DFT results

When CaCuB in P-6m2, #187 is calculated with HSE06 hybrid DFT (remark: doubtful: it includes the strain energy of another functional's geometry), the E$_{f}$ is 0.29 eV/atom.
When YAlN$_{2}$ in I-42d, #122 is calculated with MACE-MPA-0 (machine-learned potential), the E$_{f}$ is -1.36 eV/atom.
When CuIn in C2/m, #12 is calculated with PBEsol+D3(BJ), the E$_{f}$ is 0.06 eV/atom.
We ran r2SCAN meta-GGA on Mg$_{6}$In$_{2}$N in Fm-3m, #225 and found that its E$_{f}$ is -0.33 eV/atom.
We ran PET-OMat-S (machine-learned potential) on LaIrP in I4$_{1}$md, #109 and found that its E$_{f}$ is -1.19 eV/atom.
We ran SOGGA on damiaoite (PtIn$_{2}$) and found that its E$_{f}$ is -0.46 eV/atom.
We ran N12 on MgPtAs in F-43m, #216 and found that its E$_{f}$ is -0.48 eV/atom.
When TiNbGaC in P-3m1 is calculated with HSE06 hybrid DFT, the E$_{f}$ is -0.80 eV/atom.